Simulation summary

When the V_O-Y_Hf complex in monoclinic HfO2 (most stable geometry for each charge state) is calculated with DFT-r2SCAN (remark: not checked against measurements), the relaxation volume in charge state 0 is 4.7 Å³.

We ran DFT-r2SCAN on the Bi_Si-Au_Si complex in diamond cubic Si (most stable geometry for each charge state) and found that its relaxation volume of the defect with charge -1, electron chemical potential at the VBM is 18.9 Å³, its charge-state -1 relaxation volume, Fermi level pinned to the conduction band edge is 21.8 Å³, its lower bound over defect orientations of the formation energy change per unit tensile biaxial strain in the (001) plane, charge -1, Fermi level at VBM is -182 meV/%, its max. slope of formation energy vs. (001) biaxial tensile strain across orientational variants of the defect, q = -1, EF = VBM is -126 meV/%, its strain derivative of the defect formation energy for uniaxial stress along [110] (tensile strain positive), charge state -1, EF at the VBM, minimum over defect orientations is -114 meV/% and its maximum strain derivative of the defect formation energy over orientations, uniaxial tension along [110], charge state -1, Fermi level at the VBM is -36 meV/%.

When Mg_i in zinc-blende SZn (in the lowest-energy configuration along its migration path) is calculated with DFT-HSE06 (remark: a rival form or path lies close; not checked against measurements), the relaxation volume of the defect with charge +2, electron chemical potential at the VBM is 26.3 Å³ and the charge-state +2 relaxation volume, Fermi level pinned to the conduction band edge is 46.6 Å³.

We ran DFT-r2SCAN on Al on Si's site next to Mg on Si's site in β-Si3N4 in P63/m (in its lowest form at each charge) (remark: the pair may not be bound; not checked against measurements) and found that its relaxation volume of the defect with charge -2, electron chemical potential at the VBM is 14.8 Å³ and its charge-state -2 relaxation volume, Fermi level pinned to the conduction band edge is 10.1 Å³.

When F bound to the C vacancy in hexagonal AlCTa2 in P6_3/mmc (F with 3 Ta and 3 Al neighbors) is calculated with DFT-r2SCAN (remark: rough, from a coarse k-mesh), the relaxation volume is 3.1 Å³.

We ran DFT-r2SCAN on Fe on Y's site in cubic Y2O3 in Ia-3 (in its lowest form at each charge) (remark: not checked against measurements) and found that its relaxation volume of the defect with charge +1, electron chemical potential at the VBM is -14.6 Å³ and its charge-state +1 relaxation volume, Fermi level pinned to the conduction band edge is -10.2 Å³.

When interstitial O in W2C in P-31m (most stable site, O next to 4 W and 3 C) is calculated with DFT-r2SCAN (remark: rough, from a coarse k-mesh), the relaxation volume is 7.8 Å³.

When Na on Cu's site next to Zn on Cu's site in Cu2O in Pn-3m (in its lowest form at each charge) is calculated with HSEsol (remark: not checked against measurements), the relaxation volume in charge state 0 is 6.5 Å³.

When the N_O-N_O complex in rutile GeO2 (most stable geometry for each charge state) is calculated with DFT-HSE06 (remark: not checked against measurements), the relaxation volume of the defect with charge +2, electron chemical potential at the VBM is 12.4 Å³, the charge-state +2 relaxation volume, Fermi level pinned to the conduction band edge is 29.3 Å³, the dE_f/dε_∥ ((001) biaxial strain, tension positive, charge state +2, EF = E_VBM) is -262 meV/%, the strain derivative of the defect formation energy for uniaxial stress along [100] (tensile strain positive), charge state +2, EF at the VBM, minimum over defect orientations is -93 meV/% and the maximum strain derivative of the defect formation energy over orientations, uniaxial tension along [100], charge state +2, Fermi level at the VBM is -50 meV/%.

When the Si_C-Sc_Si complex in 4H-CSi (most stable geometry for each charge state) is calculated with DFT-HSE06 (remark: not checked against measurements), the relaxation volume of the defect with charge +1, electron chemical potential at the VBM is 17.6 Å³, the charge-state +1 relaxation volume, Fermi level pinned to the conduction band edge is 18.0 Å³, the dE_f/dε_∥ ((001) biaxial strain, tension positive, charge state +1, EF = E_VBM) is -423 meV/%, the strain derivative of the defect formation energy for uniaxial stress along [100] (tensile strain positive), charge state +1, EF at the VBM, minimum over defect orientations is -287 meV/% and the maximum strain derivative of the defect formation energy over orientations, uniaxial tension along [100], charge state +1, Fermi level at the VBM is -32 meV/%.

When S on As's site next to Si on As's site in zinc-blende GaAs in F-43m (in its lowest form at each charge) is calculated with DFT-HSE06, the relaxation volume in charge state 0 is -3.8 Å³, the (dE_f/dε_∥)_min over orientations, (001) biaxial strain, tension positive, q = 0 is 18 meV/%, the max. slope of formation energy vs. (001) biaxial tensile strain across orientational variants of the defect, charge 0 is 23 meV/%, the strain derivative of the defect formation energy for uniaxial stress along [110] (tensile strain positive), charge state 0, minimum over defect orientations is 7 meV/% and the rate of change of the formation energy with uniaxial-stress tensile strain along [110], q = 0, highest value over orientations is 11 meV/%.

When the H_i-Y_Al complex in α-Al2O3 (most stable geometry for each charge state) is calculated with DFT-HSE06 (remark: not checked against measurements), the relaxation volume of the defect with charge -1, electron chemical potential at the VBM is 18.2 Å³, the charge-state -1 relaxation volume, Fermi level pinned to the conduction band edge is 10.0 Å³, the dE_f/dε_∥ ((001) biaxial strain, tension positive, charge state -1, EF = E_VBM) is -652 meV/% and the strain coefficient of the formation energy for uniaxial stress along [100], tension positive, charge state q = -1, EF = VBM is -228 meV/%.

When the Li_Zn-Li_Zn complex in wurtzite OZn (most stable geometry for each charge state) is calculated with DFT-r2SCAN (remark: the pair may not be bound; not checked against measurements), the relaxation volume of the defect with charge -2, electron chemical potential at the VBM is -7.2 Å³, the charge-state -2 relaxation volume, Fermi level pinned to the conduction band edge is -10.5 Å³, the dE_f/dε_∥ ((001) biaxial strain, tension positive, charge state -2, EF = E_VBM) is 75 meV/%, the strain derivative of the defect formation energy for uniaxial stress along [100] (tensile strain positive), charge state -2, EF at the VBM, minimum over defect orientations is 18 meV/% and the maximum strain derivative of the defect formation energy over orientations, uniaxial tension along [100], charge state -2, Fermi level at the VBM is 20 meV/%.

When vanadium replacing Al in rhombohedral perovskite AlLaO3 (most stable geometry for each charge state) is calculated with DFT-HSE06 (remark: rough, as the host's stress is far from linear; not checked against measurements), the relaxation volume of the defect with charge +2, electron chemical potential at the VBM is 2.2 Å³, the charge-state +2 relaxation volume, Fermi level pinned to the conduction band edge is -0.7 Å³, the dE_f/dε_∥ ((001) biaxial strain, tension positive, charge state +2, EF = E_VBM) is -40 meV/% and the strain coefficient of the formation energy for uniaxial stress along [100], tension positive, charge state q = +2, EF = VBM is -9 meV/%.

We ran DD-r2SCAN on Ir_Ga in beta-Ga2O3 in C2/m (most stable geometry for each charge state) (remark: not checked against measurements) and found that its relaxation volume in charge state 0 is 3.9 Å³, its biaxial strain coefficient of the formation energy, (001) plane, tensile strain positive, charge state q = 0 is -83 meV/% and its ∂E_form/∂ε for [100] uniaxial loading with free lateral relaxation, tensile strain positive, charge 0 is -14 meV/%.

We ran DFT-r2SCAN on C_i in orthorhombic Si2Ti in Cmcm (other low-energy C site, coordination shell 3 Si + 2 Ti, distance to nearest ideal Ti position 1.77 Å) (remark: rough, from a coarse k-mesh) and found that its relaxation volume is 10.2 Å³.

When Mn on Ga's site next to interstitial Li in wurtzite GaN in P63mc (in its lowest form at each charge) is calculated with DFT-HSE06 (remark: not checked against measurements), the relaxation volume in charge state 0 is 8.2 Å³, the biaxial strain coefficient of the formation energy, (001) plane, tensile strain positive, charge state q = 0 is -170 meV/%, the strain derivative of the defect formation energy for uniaxial stress along [100] (tensile strain positive), charge state 0, minimum over defect orientations is -62 meV/% and the rate of change of the formation energy with uniaxial-stress tensile strain along [100], q = 0, highest value over orientations is -49 meV/%.

We ran DFT-HSE06 on Nb_Sn in cassiterite (O2Sn) (most stable geometry for each charge state) (remark: not checked against measurements) and found that its relaxation volume of the defect with charge +1, electron chemical potential at the VBM is -2.5 Å³, its charge-state +1 relaxation volume, Fermi level pinned to the conduction band edge is 6.3 Å³, its dE_f/dε_∥ ((001) biaxial strain, tension positive, charge state +1, EF = E_VBM) is 32 meV/% and its strain coefficient of the formation energy for uniaxial stress along [100], tension positive, charge state q = +1, EF = VBM is 7 meV/%.

We ran DFT-PBEsol on the V_Zr-Ni_Zr complex in B1 NZr (in the lowest-energy configuration along its migration path) (remark: a rival form or path lies close; not checked against measurements) and found that its relaxation volume is -3.9 Å³.

When the Ti_Al-Mg_Al complex in wurtzite AlN in P6_3mc (most stable geometry for each charge state) is calculated with HSEsol (remark: not checked against measurements), the relaxation volume of the defect with charge -1, electron chemical potential at the VBM is 9.1 Å³, the charge-state -1 relaxation volume, Fermi level pinned to the conduction band edge is 2.3 Å³, the dE_f/dε_∥ ((001) biaxial strain, tension positive, charge state -1, EF = E_VBM) is -373 meV/%, the strain derivative of the defect formation energy for uniaxial stress along [100] (tensile strain positive), charge state -1, EF at the VBM, minimum over defect orientations is -134 meV/% and the maximum strain derivative of the defect formation energy over orientations, uniaxial tension along [100], charge state -1, Fermi level at the VBM is -126 meV/%.

We ran DFT-HSE06 on the K_i-Hf_Si complex in α-quartz O2Si (most stable geometry for each charge state) (remark: depends on the cell's size; not checked against measurements) and found that its relaxation volume of the defect with charge +1, electron chemical potential at the VBM is 50.7 Å³, its charge-state +1 relaxation volume, Fermi level pinned to the conduction band edge is 67.5 Å³, its dE_f/dε_∥ ((001) biaxial strain, tension positive, charge state +1, EF = E_VBM) is -205 meV/%, its strain derivative of the defect formation energy for uniaxial stress along [100] (tensile strain positive), charge state +1, EF at the VBM, minimum over defect orientations is -144 meV/% and its maximum strain derivative of the defect formation energy over orientations, uniaxial tension along [100], charge state +1, Fermi level at the VBM is -31 meV/%.

We ran DFT-r2SCAN on P_i in tetragonal Al3Ti in I4/mmm (lowest-energy site, P coordinated by 5 Al and 4 Ti, host Al pushed off lattice sites) (remark: rough, from a coarse k-mesh) and found that its relaxation volume is 13.3 Å³.

We ran DFT-r2SCAN on the Be_C-Al_C complex in diamond (C) (most stable geometry for each charge state) and found that its relaxation volume of the defect with charge +1, electron chemical potential at the VBM is 9.5 Å³, its charge-state +1 relaxation volume, Fermi level pinned to the conduction band edge is 10.3 Å³, its dE_f/dε_∥ ((001) biaxial strain, tension positive, charge state +1, EF = E_VBM) is -478 meV/%, its strain derivative of the defect formation energy for uniaxial stress along [110] (tensile strain positive), charge state +1, EF at the VBM, minimum over defect orientations is -318 meV/% and its maximum strain derivative of the defect formation energy over orientations, uniaxial tension along [110], charge state +1, Fermi level at the VBM is -154 meV/%.

When the V_Ge-Ga_Ge complex in diamond-cubic Ge (most stable geometry for each charge state) is calculated with DD-r2SCAN (remark: the spin is unsure), the relaxation volume of the defect with charge -1, electron chemical potential at the VBM is -11.9 Å³, the charge-state -1 relaxation volume, Fermi level pinned to the conduction band edge is -19.6 Å³, the dE_f/dε_∥ ((001) biaxial strain, tension positive, charge state -1, EF = E_VBM) is 71 meV/%, the strain derivative of the defect formation energy for uniaxial stress along [110] (tensile strain positive), charge state -1, EF at the VBM, minimum over defect orientations is 23 meV/% and the maximum strain derivative of the defect formation energy over orientations, uniaxial tension along [110], charge state -1, Fermi level at the VBM is 47 meV/%.

When the V_F-Y_Ca complex in cubic CaF2 in Fm-3m (most stable geometry for each charge state) is calculated with DD-r2SCAN (remark: not checked against measurements), the relaxation volume of the defect with charge +1, electron chemical potential at the VBM is 0.6 Å³ and the charge-state +1 relaxation volume, Fermi level pinned to the conduction band edge is 12.0 Å³.